Calculated properties

| Crystal | Case | Functional | Remark | r(C···H) of the scissile bond in the transition structure [Å] | TS imaginary mode frequency with a frozen slab (absolute value) [1/cm] | net Bader charge of the adsorbate at the transition state [e] | Zero-point vibrational energy correction to the forward reaction barrier [eV] |
|---|---|---|---|---|---|---|---|
| surface reaction cyclo[CH2CH2CH2CH2CH2](ads) → cyclo[CH2CH2CH2CH2CH](ads) + H(ads) on Ru(10-11) | - | rev-vdW-DF2 | - | 1.57 | 779 | -0.12 | -0.14 |
| reaction MoCp(CO)2(NO)* → Mo(cyclo[CCHCHCHCH])(CO)2(NO)* + H* on Mo(110) precovered with 1.1 (Cp) per nm² | cell cross-section 1.75 nm^2 | rev-vdW-DF2 | the barrier may be too high, as the path starts above the reactants' lowest state | 1.57 | 838 | -3.14 | -0.18 |